Crystal & Theory & Remark & Energy relative to the bulk α (corundum, R-3c) phase [meV per cation] \\
\hline
bulk θ (C2/m) Al2O3 & r²SCAN on r²SCAN+rVV10 geometries & not checked against measurements & 54.6 \\